SrPtO3 (P6322) by rMS-RPBEl -> mh* (harmonic average over directions) 2.344 m_e